Compound, System, Method, Remark, "Ta 4f7/2 BE (vs. E_F, one-point calibration to experiment) [eV]", Tantalum 4f7/2 core-electron binding energy shift (ΔCEBE) from the same level in the substrate [eV], Initial-state contribution to the substrate-referenced tantalum 4f7/2 binding-energy shift [eV], Ta 4f7/2 core-level shift from the substrate line (final-state part only) [eV]
bare Ta(110) surface, "surface Ta atom (bonded to 10 Ta, and to O of the adsorbate; 0.1 Å above the adsorbate-free surface's top heavy atom; one of 7 alike) beside reacted RuO4 (split into ORu (on Ta) and 3 × O (on Ta)), adsorption density 0.81 nm⁻²", r²SCAN ΔSCF on r²SCAN+rVV10 geometries, "its lab check passed, but had no case like this; other products may be lower", 22.30, 0.73, 0.76, -0.03